{"compound": "ZnHfO3", "space_group": "R3c", "method": "DFT-PBEsol", "lattice constant a [Å]": 5.264, "lattice constant c [Å]": 14.27, "density [g/cm³]": 8.492, "mean distance to the nearest neighbour [Å]": 2.003}
{"compound": "barium zirconium titanium selenide Ba2ZrTiSe6", "space_group": "Pmm2", "system": "at 3 GPa", "method": "DFT-PBE", "lattice constant a [Å]": 5.103, "lattice constant b [Å]": 10.10, "lattice constant c [Å]": 5.162, "density [g/cm³]": 5.540, "mean distance to the nearest neighbour [Å]": 2.696, "shortest distance from Zr to its first shell of neighbours [Å]": 2.519}